We ran r²SCAN+rVV10 on an unsupported 6-cation-layer (100) slab cleaved from ferroelectric o-ZrO2 (Pca21) (polar direction c, 3 O → 2 N exchanges at a density of 1 per 26 Å² on each side) (remark: not checked against measurements) and found that its avg. bond length of surface N (CN = 4) is 2.19 Å, its Bader partial charge averaged over surface nitrogen atoms bridging 4 cations is -1.72 e, its avg. bond length of surface O (CN = 2) is 2.02 Å and its Bader partial charge averaged over surface oxygen atoms bridging 2 cations is -1.29 e.